DFT results

## HfZr2TiN4 (P4mm), (110) surface, 6.7 Å film
optB88-vdW results
theoretical band gap: 0.00 eV

## cubic perovskite BaNbO3
MS2 results
theoretical band gap: 0.00 eV

## (100) LaMgNO surface (Pca2_1), slab thickness = 8.5 Å
DFT (PBEsol) results
theoretical band gap: 1.77 eV

## FrAuSe (Cmcm), (100) surface, 3.6 Å film
sX-LDA results
theoretical band gap: 1.76 eV

## GaB2N3 (Amm2)
rev-vdW-DF2 results
theoretical band gap: 3.23 eV

## (100) Br2Cl4Fr2Po surface (I4/mmm), slab thickness = 7.7 Å
HSE06 hybrid DFT results
theoretical band gap: 4.15 eV

## Rh5Cu2 (Immm)
MS-B86bl results
theoretical band gap: 0.00 eV

## (10-10) Ni3Sc2Si surface (P6_3/mmc), slab thickness = 12.8 Å
r²SCAN+rVV10 results
theoretical band gap: 0.00 eV